ordered In0.6Ga0.4As in C2, monoclinic, (100) in-plane biaxial strain of +2.4%; PBEsol; average volume per atom: 26.6 Å³/atom
MgZn5S6 in C222, -2% uniaxial strain along [001]; r2SCAN; average volume per atom: 19.9 Å³/atom
Hg4SSe2Te in R3m, rhombohedral, (10-10) in-plane biaxial strain of -1.5%; PBEsol; theoretical E_gap: 0.00 eV
SnVTeS2Se in Cm, monoclinic; r2SCAN; net spin moment: 0.22 μB/atom